Calculated properties

| crystal | space group | functional | formation enthalpy [eV per atom] |
|---|---|---|---|
| Y6Zr3N8F2 | R-3m, no. 166 | r²SCAN+rVV10 | -2.34 |
| CuPd6PtS8 | P-4, no. 81 | r²SCAN | -0.43 |